Calculated properties

According to DFT-r2SCAN, a (010)-oriented surface of orthorhombic Ge5Ni3Sc2 (Cmc21, No. 36) (nonmagnetic calculation) has a surface energy of 0.90 J/m².

At the DFT-r2SCAN level, a (-111)-oriented surface of triclinic BGa3In28O48 (P-1, No. 2) shows a surface energy of 0.98 J/m².